Computed values

We ran r2SCAN on the (111) surface of Os₄ZnAl₆Si (P2₁) (remark: may be polar) and found that its E_surf is 2.2 J m-2.
When Nb₆Si₂O₁₁ (C2/m) is calculated with r2SCAN, the enthalpy of formation is -2.4 eV/atom.
We ran DD-RSH-CAM with spin-orbit coupling on Ca₂WTeO₈ (P2) and found that its calculated smallest vertical gap relative to the band gap E_g, both from DD-RSH-CAM is 0.11 eV.
When NiAs-type MnTe is calculated with r2SCAN, the magnetic moment per atom is 0.0 μB/atom.